First-principles data

crystal	symmetry	functional	volumetric mass density [g/cm³]	avg. NN distance r_NN [Å]	lattice parameter along the a axis [Å]	lattice constant b [Å]	c-axis lattice parameter [Å]	mean Ti-site bond distance (CN = 8) [Å]
O6 Ti1 Zr2	Immm	DFT-PBE	5.685	2.137	3.577	5.028	10.60	2.134